Simulation summary

CoAl (P-6m2), (11-20) surface, 5.4 Å film by GGA-PBEsol (remark: doubtful) → spin polarisation near the Fermi level -38.19 %
HfZr$_{2}$CN$_{2}$ (P3m1, no. 156), zirconium-site vanadium (next to 6 N), 1 in 8 by GGA-PBEsol (remark: doubtful) → spin polarisation near the Fermi level 0.17 %
TiVS$_{4}$ (P2/m, no. 10) by PBE+D3(BJ) (remark: doubtful) → spin polarisation near the Fermi level 25.53 %, largest spin moment on one atom 0.426 μB
NiFe, slab cut parallel to the (110) plane, about 9 Å thick ({100} on the underlying cubic axes), with Ru for the outermost Fe by DFT-LDA → spin polarisation near the Fermi level 10.00 %, largest spin moment on one atom 2.503 μB
CsFeSe$_{2}$ (Immm, no. 71) by DFT-LDA (remark: doubtful: the average over energy may be far from the value at the Fermi level itself, and can even change the other way) → spin polarisation near the Fermi level 26.91 %
CrCo$_{2}$Si (Fm$\bar{3}$m, no. 225) by optB88-vdW (remark: doubtful: the average over energy may be far from the value at the Fermi level itself, and can even change the other way) → spin polarisation near the Fermi level 95.55 %
Heusler FeCo$_{2}$Ge (110), 4.0 Å film by GGA-PBEsol → spin polarisation near the Fermi level -43.45 %, largest spin moment on one atom 2.811 μB
rutile vanadium(IV) oxide (100), 11.3 Å film by GGA-PBEsol (remark: doubtful) → spin polarisation near the Fermi level 92.69 %
Heusler VCo$_{2}$Al, neutral v$_{V}$, 32-atom cell by r²SCAN+rVV10 (remark: doubtful: the average over energy may be far from the value at the Fermi level itself, and can even change the other way) → spin polarisation near the Fermi level 62.35 %
CoCu (11$\bar{2}$0) (P$\bar{6}$m2, no. 187), 8.6 Å film by GGA-PBEsol (remark: doubtful) → spin polarisation near the Fermi level -60.69 %
iron monoselenide, As$_{Se}$ in a sheet, 25% As by GGA-PBE → spin polarisation near the Fermi level -37.16 %
CuCr$_{2}$Se$_{4}$ (I4$_{1}$/amd, no. 141), Al$_{Cu}$, 1 in 4 by GGA-PBEsol → spin polarisation near the Fermi level 72.36 %, net spin moment of the cell 22.1 μB, largest spin moment on one atom 2.853 μB
CrAu$_{3}$ (111) (Pm$\bar{3}$m, no. 221), 9.3 Å film by r²SCAN → spin polarisation near the Fermi level 10.94 %, largest spin moment on one atom 4.083 μB
copper, slab cut parallel to the (001) plane, about 11 Å thick, with Ni for the outermost Cu by DFT-LDA → spin polarisation near the Fermi level -53.21 %, largest spin moment on one atom 0.356 μB
Ce2O2Te (I4/mmm) by GGA-PBE → spin polarisation near the Fermi level 99.78 %, largest spin moment on one atom 0.871 μB
PtNiCu2 (Cm), (010) surface, 7.9 Å film by BLYP (remark: doubtful) → spin polarisation near the Fermi level -52.49 %
elemental chromium, slab cut parallel to the (001) plane, about 10 Å thick, with Ni for the outermost Cr by GGA-PBE (remark: doubtful) → spin polarisation near the Fermi level 24.88 %
CoFe$_{2}$ (Cmmm, no. 65) by DFT-LDA → spin polarisation near the Fermi level -16.29 %, largest spin moment on one atom 2.588 μB
vanadium(IV) selenide, two-dimensional crystal by GGA-PBE (remark: doubtful: the average over energy may be far from the value at the Fermi level itself, and can even change the other way) → spin polarisation near the Fermi level 7.57 %
TiCo (110) (Pm$\bar{3}$m, no. 221), 12.5 Å film by GGA-PBEsol → spin polarisation near the Fermi level 21.67 %, largest spin moment on one atom 0.732 μB
MnSb$_{2}$Se$_{4}$ (P$\bar{1}$, no. 2) by rVV10 (remark: not the ground state; doubtful) → spin polarisation near the Fermi level 30.15 %
TiCrFe$_{2}$S$_{4}$ (P2/m, no. 10) by DFT-LDA (remark: doubtful: the average over energy may be far from the value at the Fermi level itself, and can even change the other way) → spin polarisation near the Fermi level -40.72 %
Fe (I4/mmm), neutral H interstitial, 32-atom cell by GGA-PBE → spin polarisation near the Fermi level 1.45 %, net spin moment of the cell 0.535 μB
NiCu (P-6m2), Fe substituting for Ni (site 3 of 3), 20% Fe by GGA-PBEsol → spin polarisation near the Fermi level -39.18 %, largest spin moment on one atom 2.291 μB
Nb$_{3}$Co$_{3}$Ge$_{2}$Si (P$\bar{6}$2m, no. 189) by GGA-PBEsol → spin polarisation near the Fermi level -2.25 %, largest spin moment on one atom 0.414 μB
NiAg (11$\bar{2}$0) (P$\bar{6}$m2, no. 187), 5.4 Å film by r²SCAN → spin polarisation near the Fermi level -55.11 %
L12 Ni3Fe (Pm-3m), (111) surface, 4.0 Å film by PW91 (remark: doubtful) → spin polarisation near the Fermi level -72.82 %
CrPd$_{3}$Co$_{2}$O$_{6}$ (010) (C2/m, no. 12), 4.3 Å film by GGA-PBEsol → spin polarisation near the Fermi level -17.02 %, largest spin moment on one atom 1.881 μB
CsCl-type CoFe (110), 12.1 Å film by GGA-PBE → spin polarisation near the Fermi level -52.82 %, largest spin moment on one atom 2.907 μB
full-Heusler VMn$_{2}$Al, Ga$_{Al}$, 25% Ga by PW91 (remark: doubtful: the average over energy may be far from the value at the Fermi level itself, and can even change the other way) → spin polarisation near the Fermi level -70.63 %
TiMo2IrO8 (P2/m) by GGA-PBE → spin polarisation near the Fermi level 57.90 %
Ni$_{2}$Cu$_{3}$ (001) (Immm, no. 71), 19.0 Å film by GGA-PBEsol (remark: doubtful) → spin polarisation near the Fermi level -51.02 %